Simulation summary

DFT-LDA gives GaAlAsSb [No. 156] (-2% biaxial strain in the (0001) plane) a strain along the (0001) plane normal of 0.905 %.

SevenNet-0 (machine-learned potential) predicts that Mg2GeSiO6 [No. 146] (+2% biaxial strain in the (0001) plane) has an E(ε) − E(0) of 10.50 meV atom⁻¹ and a mean in-plane stress σ_∥ (positive = tensile) of 8.550 GPa.

DFT (PBE) gives SrCuPbO4 [No. 107] (remark: doubtful: it includes the strain energy of another functional's geometry) a ΔE_f of -1.25 eV atom⁻¹.

r2SCAN meta-GGA gives YGa4BN6 [No. 156] an orientationally averaged effective hole mass (harmonic average) of 1.121 m0.

DFT-LDA gives Mg3CdZn4O8 [No. 6] a calculated E_gap of 1.05 eV.

r2SCAN meta-GGA gives Cs3Rb3CoO4 [No. 186] a largest atomic spin magnetic moment of 2.570 Bohr magnetons.

DFT-LDA gives MoWTe4 [No. 187] an electron effective mass m* of 0.46 m0.

DFT (PBEsol) gives Li2MgPb [No. 225] (remark: without LO-TO splitting) an ω_max(Γ) of 321 cm-1.

DFT (PBE) predicts that Re3Mn3In2C2 [No. 115] (remark: not the ground state) has a DOS near E_F (about ±0.2 eV) of 0.772 states/eV per atom, a spin polarization around the Fermi energy of -15.65 % and a largest atomic spin magnetic moment of 2.267 Bohr magnetons.

PET-OMat-S (machine-learned potential) predicts that rock salt PbTe has a longitudinal sound velocity v_l (polycrystalline) of 2.788 km s⁻¹, a polycrystalline shear wave velocity of 1.502 km s⁻¹ and a θ_D from the mean sound velocity of 151.9 K. When it is measured, the longitudinal speed of sound is 2900 m/s (NaCl type), the transverse speed of sound is 1610 m/s (300 K, ultrasonic pulse-echo) and the Debye temperature is 136 K (from elastic constants, ultrasonic wave velocity).

DFT (PBEsol) gives ZrCu2Hg [Fm-3m] a DOS near E_F (about ±0.2 eV) of 0.323 states/eV per atom and a Fermi-surface average of v_F of 5.862 10⁵ m/s.

PW91 gives Cs2PtC2 [P-3m1] (remark: doubtful) an electron effective mass m* of 0.35 m0.

DFT (PBEsol) gives KTi2CP [No. 99] an elastic stiffness constant C44 of 1.36 GPa.

PET-OMat-S (machine-learned potential) predicts that Pt2GaBi [No. 59] (-2% biaxial strain in the (001) plane) has a volume of 20.2 A^3/atom.

DFT (PBE) gives SnGeSi4O12 [No. 5] (+1% biaxial strain in the (001) plane) a volume of 14.5 A^3/atom.

r2SCAN+rVV10 predicts that Pd3Co3GeSi2 [P-6] has a DOS near E_F (about ±0.2 eV) of 0.443 states/eV per atom, a spin polarization around the Fermi energy of -61.56 % and a largest atomic spin magnetic moment of 1.192 Bohr magnetons.